| Compound | Theory | Remark | Result |
|---|---|---|---|
| 2D heterostructure PtS2/WSe2 | HSE06 with r2SCAN's spin-orbit shift | - | computed bandgap of WSe2 1.720 eV; computed bandgap of PtS2 2.621 eV |
| 2D heterostructure MoSTe/PtSe2 | HSE06 with r2SCAN's spin-orbit shift | - | computed bandgap of PtSe2 1.741 eV; computed bandgap of MoSTe 1.490 eV |
| 2D heterostructure BiOI/WSi2N4 | HSE06 with r2SCAN's spin-orbit shift | - | computed bandgap of WSi2N4 2.730 eV; computed bandgap of BiOI 2.015 eV |
| MoTeS on ZrSe2 | HSE06 with r2SCAN's spin-orbit shift | - | computed bandgap of ZrSe2 1.075 eV; computed bandgap of MoTeS 1.490 eV |
| 2D heterostructure WSSe/MoO3 | HSE06 with r2SCAN's spin-orbit shift | unreliable, as it has next to no gap | computed bandgap of MoO3 3.037 eV; computed bandgap of WSSe 1.904 eV |
| 2D heterostructure GeH/MoSSe | HSE06 with r2SCAN's spin-orbit shift | - | computed bandgap of MoSSe 1.938 eV; computed bandgap of GeH 1.952 eV |
| 2D heterostructure PtSTe/PtSe2 | HSE06 with r2SCAN's spin-orbit shift | - | computed bandgap of PtSe2 1.741 eV; computed bandgap of PtSTe 1.230 eV |
| 2D heterostructure MoSeS/HfS2 | HSE06 with r2SCAN's spin-orbit shift | - | computed bandgap of HfS2 2.007 eV; computed bandgap of MoSeS 1.938 eV |
| 2D heterostructure PtTeS/HfS2 | HSE06 with r2SCAN's spin-orbit shift | - | computed bandgap of HfS2 2.007 eV; computed bandgap of PtTeS 1.230 eV |
| HfNCl on TeO2 | HSE06 with r2SCAN's spin-orbit shift | - | computed bandgap of TeO2 3.665 eV; computed bandgap of HfNCl 3.373 eV |
| 2D heterostructure PdS2/PtTeS | HSE06 with r2SCAN's spin-orbit shift | - | computed bandgap of PtTeS 1.230 eV; computed bandgap of PdS2 2.214 eV |
| Mo0.75W0.25S2 on MoTeSe | HSE06 with r2SCAN's spin-orbit shift | - | computed bandgap of MoTeSe 1.592 eV; computed bandgap of Mo0.75W0.25S2 2.064 eV |
| MoSi2N4 on SnS | HSE06 with r2SCAN's spin-orbit shift | - | computed bandgap of SnS 2.126 eV; computed bandgap of MoSi2N4 2.396 eV |
| 2D heterostructure MoS2/PdSe2 | HSE06 with r2SCAN's spin-orbit shift | - | computed bandgap of PdSe2 2.252 eV; computed bandgap of MoS2 2.074 eV |
| 2D heterostructure SnS2/CdPSe3 | HSE06 with r2SCAN's spin-orbit shift | - | computed bandgap of CdPSe3 2.368 eV; computed bandgap of SnS2 2.457 eV |
| 2D heterostructure Mo0.5W0.5S2/PtSeS | HSE06 with r2SCAN's spin-orbit shift | - | computed bandgap of PtSeS 2.111 eV; computed bandgap of Mo0.5W0.5S2 2.051 eV |
| SnS on arsenene | HSE06 with r2SCAN's spin-orbit shift | - | computed bandgap of arsenene 2.117 eV; computed bandgap of SnS 2.126 eV |
| 2D heterostructure HfSe3/PtO2 | HSE06 with r2SCAN's spin-orbit shift | - | computed bandgap of PtO2 3.429 eV; computed bandgap of HfSe3 1.053 eV |
| PtSSe on Mo0.75W0.25Te2 | HSE06 with r2SCAN's spin-orbit shift | - | computed bandgap of Mo0.75W0.25Te2 1.328 eV; computed bandgap of PtSSe 2.111 eV |
| Mo0.5W0.5Te2 on MoSe2 | HSE06 with r2SCAN's spin-orbit shift | - | computed bandgap of MoSe2 1.795 eV; computed bandgap of Mo0.5W0.5Te2 1.286 eV |
| ZrSe2 on HfNBr | HSE06 with r2SCAN's spin-orbit shift | - | computed bandgap of HfNBr 2.972 eV; computed bandgap of ZrSe2 1.075 eV |
| 2D heterostructure MoSeTe/PtSe2 | HSE06 with r2SCAN's spin-orbit shift | - | computed bandgap of PtSe2 1.741 eV; computed bandgap of MoSeTe 1.592 eV |
| 2D heterostructure WSTe/HfNBr | HSE06 with r2SCAN's spin-orbit shift | - | computed bandgap of HfNBr 2.972 eV; computed bandgap of WSTe 1.649 eV |
| 2D heterostructure In2Se3-tet/PtS2 | HSE06 with r2SCAN's spin-orbit shift | - | computed bandgap of PtS2 2.621 eV; computed bandgap of In2Se3-tet 1.504 eV |
| 2D heterostructure ZrSeS/MoTe2 | HSE06 with r2SCAN's spin-orbit shift | - | computed bandgap of MoTe2 1.367 eV; computed bandgap of ZrSeS 1.376 eV |
| Mo0.25W0.75S2 on HfSe2 | HSE06 with r2SCAN's spin-orbit shift | - | computed bandgap of HfSe2 1.132 eV; computed bandgap of Mo0.25W0.75S2 2.048 eV |
| 2D heterostructure Mo0.25W0.75Se2/PtSeS | HSE06 with r2SCAN's spin-orbit shift | - | computed bandgap of PtSeS 2.111 eV; computed bandgap of Mo0.25W0.75Se2 1.741 eV |
| 2D heterostructure WSTe/PdS2 | HSE06 with r2SCAN's spin-orbit shift | - | computed bandgap of PdS2 2.214 eV; computed bandgap of WSTe 1.649 eV |
| 2D heterostructure HfSSe/ZrS2 | HSE06 with r2SCAN's spin-orbit shift | - | computed bandgap of ZrS2 1.981 eV; computed bandgap of HfSSe 1.411 eV |
| MoSi2N4 on HfSe3 | HSE06 with r2SCAN's spin-orbit shift | - | computed bandgap of HfSe3 1.053 eV; computed bandgap of MoSi2N4 2.396 eV |
| 2D heterostructure ZrSe2/MoSeTe | HSE06 with r2SCAN's spin-orbit shift | unreliable, as it has next to no gap | computed bandgap of MoSeTe 1.592 eV; computed bandgap of ZrSe2 1.075 eV |
| 2D heterostructure MoS2/HfSe2 | HSE06 with r2SCAN's spin-orbit shift | - | computed bandgap of HfSe2 1.132 eV; computed bandgap of MoS2 2.074 eV |